Simulation summary

r2SCAN ΔSCF on HSE06 geometries predicts that a Hf atom (bonded to 7 O at 1.94 to 2.65 Å; 0.6 Å into the monoclinic HfO2 from the interface) in a stack of monoclinic HfO2(001) on amorphous SiO2 (remark: atoms' shifts narrowly missed their lab check; one small model of the interface; the frozen core made Hf's shifts 21% too large in test molecules) has a Hf 4f core-level shift (CLS) referenced to the mean binding energy within the m-HfO2 layer of 0.12 eV.

PW6B95-D3(BJ)//ωB97X-D3(BJ) gives gaseous Cu(NH2)2Cl (remark: spin-contaminated) a S–T gap (E_triplet − E_singlet) of 11.9 kJ mol⁻¹.

r2SCAN+rVV10 predicts that WF6 on hydroxylated α-Al2O3(0001) with 15.3 bridging OH per nm² (coverage 0.73 per nm², intact) (remark: a bond of the surface opens) has an energy cost of deforming the surface to its adsorbed geometry of 1.74 eV, a deformation energy of the adsorbate of 3.14 eV, an interaction energy of the deformed adsorbate and surface of -5.77 eV and a non-local dispersion part of the adsorption energy of -0.41 eV.

RPBE ΔSCF on r2SCAN+rVV10 geometries gives an N atom (in C2H6N; bonded to 2 C, and to 2 W of the surface) of the adsorbed product of the step SiMe3* → SiMe2* + Me* (earlier: SiMe3(NMe2) dissociates at its bond to NMe2) on bare W(110) (coverage 0.88 per nm²) (remark: not checked against measurements; the product may have lower forms) a shift in nitrogen 1s binding energy, after adding the work function of the surface without adsorbate, from that of N bonded to 2 C and one Si in N,N-dimethyltrimethylsilylamine vapour of -0.33 eV.